Computed values

Ga0.375Al0.625N–Ga0.8125Al0.1875N heterointerface, pseudomorphic on Ga0.375Al0.625N(0001)
functional: HSE06 + spin-orbit coupling
remark: this method failed a lab check: barrier for holes
valence band offset (first layer relative to the second layer): -0.404 eV